Relaxed structures from a DFT study of Al on Si's site at the Si core of the 30° Shockley partial in SiC (F-43m)

They can include metastable forms and reference structures, such as a clean host or a free molecule. Learned potentials proposed many of the starting structures, and made any amorphous part.

The defect in the dipole's cell (AlC288Si287, charge -1), relaxed in r2SCAN:
576
Lattice="16.4965 -15.1155 0.7512 15.6266 15.1155 -0.6638 0 0 12.3218" pbc="T T T"
C 9.607 7.228 -0.274
Si 20.342 5.345 -0.166
C 20.321 7.225 -0.172
Si 11.404 7.857 -0.19
Si 22.092 7.859 -0.227
C 11.423 9.748 -0.169
C 16.853 2.196 -0.055
Si 13.273 2.825 -0.092
Si 18.619 2.829 -0.08
C 13.223 4.709 -0.143
C 18.572 4.713 -0.124
Si 15.004 5.337 -0.122
C 14.987 7.222 -0.133
Si 16.766 7.851 -0.128
C 16.771 9.736 -0.104
Si 13.218 10.373 -0.109
Si 18.547 10.362 -0.123
C 18.569 12.247 -0.071
Si 11.667 0.3 0.041
C 13.269 12.255 -0.042
Si 15.064 12.902 -0.02
C 9.974 -0.362 0.115
Si 9.987 -2.252 0.229
Si 20.633 -2.188 0.179
C 22.515 -5.339 0.316
C 24.307 -2.778 0.328
Si 8.252 -4.815 0.366
Si 24.31 -4.685 0.386
C 8.272 -2.994 0.36
C 6.462 -5.391 0.453
Si 4.704 -2.234 0.548
Si 26.133 -2.17 0.637
C 4.737 -0.337 0.658
Si 3.048 0.318 0.743
C 31.699 -0.32 0.832
C 26.23 -0.318 0.865
Si 29.932 0.308 0.906
C 3.238 2.21 0.913
Si 5.057 2.82 0.974
C 5.098 4.713 1.058
Si 26.531 2.899 1.157
C 26.54 4.78 1.165
Si 6.903 5.32 1.189
Si 8.708 7.876 1.24
C 7.369 -0.502 1.26
C 8.786 2.145 1.317
C 24.754 2.346 1.261
C 10.525 4.701 1.328
Si 22.997 5.386 1.288
C 22.983 7.256 1.296
Si 10.566 2.81 1.384
Si 21.275 2.844 1.402
C 15.903 4.71 1.426
C 21.235 4.728 1.365
Si 12.314 5.335 1.38
Si 17.678 5.339 1.416
C 12.304 7.224 1.364
C 17.658 7.223 1.407
Si 19.433 7.85 1.379
Si 14.092 7.853 1.404
C 14.106 9.74 1.431
C 19.43 9.73 1.399
Si 15.89 10.371 1.447
C 23.083 -0.312 1.494
C 14.181 2.194 1.472
C 19.515 2.205 1.465
Si 15.952 2.825 1.473
C 15.932 12.26 1.508
Si 17.717 12.895 1.496
C 12.524 -0.325 1.619
C 17.843 -0.318 1.582
Si 9.001 0.269 1.571
Si 14.28 0.309 1.582
Si 19.601 0.319 1.55
Si 24.738 0.516 1.581
C 14.403 -12.902 1.696
Si 16.18 -12.275 1.673
C 16.232 -10.381 1.732
Si 18.016 -9.756 1.742
Si 16.219 -4.719 1.738
C 16.172 -2.833 1.688
Si 12.608 -2.21 1.706
Si 17.942 -2.203 1.683
Si 12.689 -9.736 1.783
C 12.69 -7.852 1.797
C 18.031 -7.864 1.765
Si 14.464 -7.231 1.766
Si 19.818 -7.239 1.8
C 14.445 -5.345 1.753
C 19.809 -5.348 1.78
Si 10.886 -4.734 1.816
Si 21.596 -4.713 1.828
C 10.854 -2.852 1.781
C 21.552 -2.825 1.763
Si 7.358 -2.303 1.841
Si 23.334 -2.161 1.783
C 23.415 -7.887 1.918
Si 9.135 -7.247 1.897
C 9.123 -5.377 1.909
C 25.219 -5.332 1.962
Si 5.575 -4.764 2.008
C 5.589 -2.892 2.037
Si 27.025 -4.713 2.11
Si 5.797 0.274 2.114
C 27.061 -2.825 2.184
Si 28.892 -2.2 2.261
C 2.193 -0.326 2.277
Si 0.441 0.313 2.326
C 29.108 -0.352 2.408
Al 27.281 0.316 2.502
C 5.989 2.154 2.505
C 27.382 2.307 2.664
Si 25.663 5.387 2.734
Si 7.816 2.745 2.78
Si 23.897 2.94 2.827
C 7.813 4.664 2.766
C 23.877 4.799 2.816
Si 9.606 5.322 2.84
C 9.608 7.227 2.807
C 22.162 2.225 2.942
C 13.22 4.706 2.938
Si 20.344 5.348 2.913
C 14.987 7.222 2.948
C 20.323 7.23 2.908
Si 11.403 7.857 2.89
Si 22.095 7.866 2.852
C 11.42 9.749 2.91
Si 22.224 0.331 3.041
C 11.483 2.183 2.967
C 16.856 2.197 3.024
Si 13.266 2.819 2.991
Si 18.621 2.83 3
C 18.574 4.715 2.956
Si 15.003 5.336 2.959
Si 16.768 7.852 2.952
C 16.777 9.74 2.975
Si 13.215 10.373 2.974
Si 18.557 10.367 2.957
C 13.261 12.255 3.048
C 18.6 12.258 3.007
C 15.191 -0.32 3.127
C 20.481 -0.31 3.117
Si 11.585 0.302 3.133
Si 16.945 0.311 3.109
Si 15.053 12.901 3.064
C 17.062 -12.904 3.201
Si 18.853 -12.276 3.212
C 13.51 -2.839 3.245
C 18.852 -2.832 3.249
Si 15.271 -2.206 3.216
C 9.791 -0.343 3.216
Si 13.517 -12.258 3.258
C 13.576 -10.361 3.306
C 18.906 -10.384 3.283
Si 20.7 -9.763 3.338
Si 15.347 -9.745 3.282
C 15.357 -7.855 3.302
Si 17.136 -7.233 3.302
C 11.785 -5.355 3.342
C 17.12 -5.345 3.288
Si 13.551 -4.723 3.294
Si 18.901 -4.718 3.303
Si 9.943 -2.219 3.314
Si 20.629 -2.193 3.263
C 10.03 -7.861 3.411
C 20.72 -7.866 3.354
Si 11.801 -7.235 3.351
Si 22.516 -7.238 3.43
C 22.52 -5.332 3.397
C 24.324 -2.755 3.406
C 6.455 -5.374 3.534
Si 8.217 -4.735 3.453
Si 24.317 -4.674 3.464
C 8.179 -2.817 3.452
Si 4.766 -2.243 3.623
Si 26.176 -2.171 3.74
C 4.949 -0.349 3.715
Si 3.146 0.303 3.807
C 31.668 -0.321 3.938
Si 29.905 0.308 3.969
Si 24.774 0.522 3.962
C 3.262 2.198 3.987
Si 5.072 2.81 4.047
C 26.356 -0.355 4.133
C 5.104 4.708 4.13
Si 26.543 2.912 4.217
C 24.782 2.344 4.346
C 26.545 4.787 4.263
Si 6.905 5.319 4.265
Si 8.708 7.876 4.319
C 8.751 2.127 4.417
C 10.518 4.692 4.411
C 21.234 4.73 4.446
Si 22.995 5.389 4.374
C 12.303 7.22 4.443
C 22.982 7.257 4.376
C 19.512 2.205 4.546
Si 10.552 2.796 4.471
Si 21.271 2.845 4.484
C 15.904 4.709 4.506
Si 12.311 5.33 4.461
Si 17.679 5.338 4.496
C 17.657 7.222 4.487
Si 14.092 7.85 4.485
Si 19.432 7.848 4.46
C 14.107 9.736 4.51
C 19.428 9.728 4.483
Si 15.892 10.369 4.525
C 23.179 -0.269 4.595
Si 14.284 0.308 4.644
Si 19.589 0.319 4.64
C 14.183 2.194 4.55
Si 15.954 2.824 4.552
C 15.937 12.258 4.583
Si 17.721 12.896 4.568
C 12.532 -0.328 4.667
C 17.835 -0.318 4.668
C 14.397 -12.903 4.773
Si 16.175 -12.273 4.752
C 16.23 -10.379 4.812
Si 18.014 -9.752 4.823
C 18.032 -7.86 4.845
Si 14.465 -7.23 4.848
C 14.445 -5.344 4.836
Si 16.219 -4.719 4.82
C 10.855 -2.857 4.836
C 16.17 -2.833 4.771
C 21.571 -2.809 4.843
Si 12.609 -2.213 4.773
Si 17.939 -2.203 4.766
Si 8.928 0.262 4.823
Si 12.692 -9.732 4.861
C 12.692 -7.849 4.882
Si 19.82 -7.235 4.88
C 19.814 -5.342 4.861
Si 10.887 -4.737 4.883
Si 21.604 -4.703 4.908
Si 23.364 -2.134 4.867
C 23.416 -7.887 4.997
Si 9.135 -7.249 4.959
C 9.124 -5.381 4.955
C 25.219 -5.331 5.043
Si 5.572 -4.769 5.101
C 5.577 -2.901 5.15
Si 7.335 -2.296 5.102
Si 27.027 -4.728 5.196
C 27.067 -2.846 5.282
Si 28.875 -2.21 5.347
C 2.208 -0.324 5.324
Si 0.453 0.314 5.383
Si 5.72 0.291 5.367
C 29.001 -0.316 5.513
Si 27.231 0.328 5.605
C 5.957 2.178 5.603
C 7.341 -0.489 5.682
C 27.374 2.23 5.735
C 7.808 4.672 5.848
Si 25.656 5.393 5.815
Si 7.797 2.76 5.871
Si 23.9 2.905 5.894
C 23.879 4.781 5.894
Si 9.605 5.323 5.921
C 9.608 7.228 5.887
Si 22.092 7.858 5.933
C 11.5 2.185 6.045
C 22.16 2.227 6.018
C 13.223 4.709 6.018
C 18.572 4.713 6.037
Si 15.004 5.337 6.039
Si 20.342 5.345 5.994
C 14.987 7.222 6.028
C 20.321 7.225 5.989
Si 16.767 7.85 6.032
Si 11.406 7.853 5.971
C 11.426 9.742 5.992
Si 18.548 10.361 6.038
Si 22.256 0.343 6.102
C 16.853 2.196 6.106
Si 13.273 2.825 6.069
Si 18.619 2.829 6.081
C 16.772 9.735 6.057
Si 13.22 10.371 6.052
C 18.57 12.246 6.09
C 13.27 12.26 6.122
Si 15.066 12.898 6.141
C 15.174 -0.32 6.211
C 20.499 -0.303 6.184
Si 11.667 0.3 6.202
Si 16.936 0.311 6.192
C 17.065 -12.904 6.275
Si 13.524 -12.273 6.333
Si 18.859 -12.276 6.287
C 13.5 -2.835 6.327
C 18.856 -2.83 6.327
Si 15.264 -2.205 6.297
Si 20.633 -2.187 6.339
C 9.975 -0.362 6.276
C 13.567 -10.377 6.386
C 18.908 -10.384 6.358
Si 15.344 -9.752 6.362
Si 20.703 -9.767 6.415
C 15.355 -7.861 6.383
C 20.722 -7.868 6.433
Si 11.796 -7.23 6.432
Si 17.135 -7.235 6.382
C 11.775 -5.348 6.424
C 17.121 -5.346 6.368
Si 13.546 -4.72 6.375
Si 18.903 -4.718 6.383
Si 9.987 -2.252 6.39
C 10.02 -7.846 6.495
Si 22.516 -7.239 6.509
C 22.52 -5.332 6.477
Si 8.252 -4.815 6.528
Si 24.317 -4.677 6.545
C 8.272 -2.994 6.521
C 24.322 -2.758 6.49
C 6.462 -5.392 6.614
Si 4.705 -2.234 6.709
Si 26.155 -2.168 6.808
C 4.738 -0.337 6.82
Si 3.049 0.318 6.905
C 31.685 -0.322 7.003
Si 29.925 0.315 7.049
C 26.31 -0.284 7.137
C 3.238 2.21 7.075
Si 5.058 2.821 7.135
C 5.098 4.714 7.219
Si 26.526 2.892 7.297
C 26.543 4.768 7.333
Si 6.904 5.32 7.35
C 7.37 -0.502 7.42
C 24.752 2.348 7.421
Si 22.996 5.387 7.449
Si 8.709 7.875 7.4
C 8.786 2.145 7.478
Si 10.566 2.81 7.545
C 10.525 4.701 7.489
C 21.235 4.729 7.527
Si 12.314 5.334 7.542
C 12.305 7.222 7.525
C 22.982 7.256 7.457
Si 19.433 7.849 7.54
C 14.18 2.194 7.633
C 19.515 2.205 7.627
Si 15.952 2.825 7.634
Si 21.274 2.844 7.563
C 15.903 4.709 7.587
Si 17.678 5.339 7.577
C 17.658 7.222 7.568
Si 14.093 7.851 7.566
C 14.107 9.74 7.592
C 19.43 9.73 7.56
Si 15.892 10.369 7.608
C 17.843 -0.318 7.745
C 23.088 -0.309 7.651
Si 9.001 0.269 7.731
Si 14.28 0.309 7.744
Si 19.601 0.319 7.713
C 15.934 12.259 7.669
Si 17.719 12.894 7.657
Si 16.183 -12.274 7.832
C 16.171 -2.834 7.849
Si 17.942 -2.203 7.844
C 12.524 -0.325 7.78
Si 24.731 0.527 7.758
C 14.402 -12.903 7.853
C 16.231 -10.382 7.892
Si 18.016 -9.756 7.903
Si 12.689 -9.74 7.94
C 18.031 -7.864 7.926
Si 14.463 -7.233 7.926
C 14.445 -5.347 7.914
C 19.81 -5.347 7.941
Si 16.219 -4.72 7.899
C 10.854 -2.852 7.942
C 21.556 -2.823 7.923
Si 12.608 -2.21 7.867
Si 23.337 -2.157 7.943
C 12.69 -7.856 7.959
Si 19.819 -7.238 7.96
Si 10.886 -4.734 7.978
Si 21.598 -4.711 7.988
Si 7.358 -2.303 8.002
C 23.415 -7.886 8.079
Si 9.134 -7.246 8.06
C 9.122 -5.377 8.072
C 25.22 -5.331 8.123
Si 5.575 -4.764 8.169
C 5.59 -2.892 8.197
Si 27.028 -4.726 8.27
C 27.068 -2.837 8.344
Si 5.799 0.274 8.275
Si 28.885 -2.215 8.421
C 2.191 -0.326 8.437
Si 0.44 0.314 8.486
C 29.036 -0.322 8.574
Si 27.302 0.323 8.664
C 5.99 2.154 8.665
C 27.38 2.227 8.81
Si 7.816 2.745 8.941
C 7.813 4.664 8.927
Si 25.661 5.384 8.895
Si 23.894 2.944 8.989
C 23.876 4.799 8.978
Si 9.607 5.321 9.001
C 9.608 7.227 8.967
Si 22.094 7.867 9.013
C 11.483 2.183 9.128
C 22.164 2.224 9.104
C 13.22 4.705 9.1
C 18.574 4.715 9.117
Si 15.003 5.335 9.12
Si 20.343 5.348 9.075
C 14.988 7.222 9.108
C 20.323 7.23 9.069
Si 11.404 7.855 9.051
Si 16.769 7.851 9.113
C 11.421 9.747 9.072
C 16.778 9.739 9.136
Si 13.216 10.372 9.135
Si 18.558 10.367 9.118
Si 22.229 0.33 9.204
C 16.856 2.197 9.186
Si 13.266 2.819 9.152
Si 18.62 2.831 9.161
C 13.26 12.262 9.206
C 18.601 12.258 9.167
Si 15.056 12.898 9.225
C 15.191 -0.321 9.289
C 20.486 -0.31 9.28
Si 11.584 0.302 9.294
Si 16.945 0.311 9.271
C 17.06 -12.904 9.362
Si 13.529 -12.268 9.414
Si 18.854 -12.276 9.373
C 18.905 -10.384 9.444
Si 15.345 -9.751 9.442
C 17.119 -5.347 9.448
C 13.51 -2.84 9.406
C 18.853 -2.832 9.409
Si 15.271 -2.206 9.377
Si 20.63 -2.194 9.424
C 9.79 -0.342 9.377
C 13.567 -10.375 9.465
Si 20.7 -9.763 9.499
C 15.354 -7.861 9.463
C 20.721 -7.866 9.515
Si 11.801 -7.237 9.511
Si 17.134 -7.235 9.462
C 11.784 -5.357 9.503
Si 13.551 -4.724 9.455
Si 18.901 -4.719 9.464
Si 9.943 -2.219 9.475
C 10.03 -7.865 9.572
Si 22.516 -7.238 9.591
C 22.521 -5.33 9.557
Si 8.216 -4.734 9.614
Si 24.319 -4.676 9.626
C 8.178 -2.816 9.613
C 24.33 -2.751 9.568
C 6.454 -5.373 9.695
Si 4.767 -2.243 9.784
Si 26.184 -2.183 9.886
C 4.95 -0.35 9.874
Si 3.148 0.303 9.966
C 31.658 -0.323 10.09
Si 24.78 0.523 10.125
C 3.262 2.198 10.148
C 26.429 -0.318 10.191
Si 29.904 0.315 10.151
Si 5.072 2.81 10.208
C 5.104 4.708 10.291
Si 26.541 2.898 10.391
C 26.55 4.771 10.414
Si 6.905 5.319 10.426
C 24.782 2.34 10.507
Si 22.993 5.389 10.536
C 22.981 7.258 10.537
Si 8.708 7.874 10.48
C 8.751 2.127 10.577
Si 10.552 2.796 10.632
Si 21.271 2.845 10.647
C 10.518 4.692 10.572
C 21.233 4.729 10.607
Si 12.311 5.33 10.623
C 12.302 7.221 10.605
C 17.657 7.222 10.649
Si 14.092 7.85 10.645
Si 19.431 7.848 10.621
C 19.428 9.728 10.644
C 14.183 2.194 10.711
C 19.512 2.205 10.707
Si 15.954 2.825 10.713
C 15.904 4.709 10.667
Si 17.678 5.338 10.657
C 14.107 9.737 10.67
Si 15.892 10.369 10.686
C 15.937 12.258 10.742
Si 17.722 12.896 10.728
C 12.532 -0.328 10.828
C 17.836 -0.318 10.828
C 23.197 -0.276 10.758
Si 14.284 0.308 10.805
Si 19.591 0.319 10.802
C 14.395 -12.903 10.936
Si 16.178 -12.273 10.915
C 16.17 -2.834 10.932
Si 12.609 -2.213 10.934
Si 17.94 -2.203 10.927
C 16.228 -10.38 10.973
Si 18.013 -9.753 10.984
Si 12.693 -9.737 11.025
C 12.691 -7.854 11.042
C 18.03 -7.861 11.006
Si 14.464 -7.232 11.009
Si 19.819 -7.236 11.042
C 14.445 -5.346 10.997
C 19.813 -5.343 11.022
Si 10.887 -4.738 11.044
Si 16.218 -4.72 10.981
C 10.855 -2.857 10.997
C 21.57 -2.811 11.002
Si 23.364 -2.145 11.034
Si 8.928 0.262 10.984
Si 9.134 -7.248 11.119
C 9.124 -5.381 11.115
Si 21.603 -4.705 11.07
C 23.415 -7.888 11.157
C 25.217 -5.334 11.204
Si 5.572 -4.769 11.262
C 5.576 -2.901 11.311
Si 7.335 -2.296 11.264
Si 27.023 -4.726 11.355
C 27.058 -2.842 11.435
Si 28.873 -2.209 11.513
C 2.209 -0.324 11.479
Si 0.455 0.315 11.541
Si 5.72 0.291 11.528
C 29.004 -0.317 11.678
C 7.34 -0.489 11.843
Si 27.233 0.325 11.769
C 5.957 2.178 11.764
C 27.376 2.227 11.901
Si 7.796 2.76 12.032
C 7.807 4.672 12.009
Si 25.656 5.391 11.974
Si 23.903 2.903 12.061
C 23.88 4.779 12.052
Si 9.604 5.324 12.083
C 11.5 2.185 12.206
C 22.162 2.225 12.178
C 20.502 -0.304 12.343
Si 22.263 0.34 12.269
C 17.065 -12.903 12.435
Si 18.858 -12.277 12.448
C 15.174 -0.32 12.371
Si 16.936 0.311 12.352
Si 13.525 -12.274 12.504
C 13.566 -10.377 12.548
C 18.907 -10.385 12.519
Si 15.344 -9.752 12.525
C 15.355 -7.861 12.544
Si 17.135 -7.235 12.544
C 17.121 -5.347 12.529
Si 13.546 -4.72 12.536
Si 18.902 -4.718 12.544
C 13.5 -2.835 12.487
C 18.855 -2.831 12.487
Si 15.265 -2.205 12.458
Si 20.702 -9.768 12.575
C 20.72 -7.871 12.594
Si 11.796 -7.231 12.592
C 11.775 -5.349 12.583
C 10.02 -7.847 12.65
Si 22.514 -7.243 12.671
